- TiSiTe (I4/mmm): optB86b-vdW magnetic moment per atom 0.0 μB/atom
- Ge2N2Te (Cmc21): r2SCAN meta-GGA magnetic moment per atom 0.0 μB/atom
- Pb2O3 (lead sesquioxide) (R-3c): r2SCAN meta-GGA magnetic moment per atom 0.0 μB/atom
- La2IrTe (R-3m): r2SCAN meta-GGA magnetic moment per atom 0.0 μB/atom
- CrVO4-type titanium orthosilicate: r2SCAN meta-GGA magnetic moment per atom 0.0 μB/atom
- ZnAlGeN3 (I-42d): r2SCAN meta-GGA magnetic moment per atom 0.0 μB/atom
- Nd2ReC2 (Pnma): r2SCAN meta-GGA (remark: 4f moments left out) magnetic moment per atom 0.0 μB/atom
- Zr7TiNi4 (Imma): DFT (PBEsol) magnetic moment per atom 0.0 μB/atom
- La3Cu2O6 (I4/mmm): r2SCAN meta-GGA magnetic moment per atom 0.0 μB/atom
- Rh2Te (Pnma): DFT (PBEsol) magnetic moment per atom 0.0 μB/atom
- Y6Sc7Te14 (R-3): r2SCAN meta-GGA magnetic moment per atom 0.0 μB/atom
- Ru2TiSb (I4/mmm): r2SCAN+rVV10 (remark: the magnetic order is undecided) magnetic moment per atom 0.2 μB/atom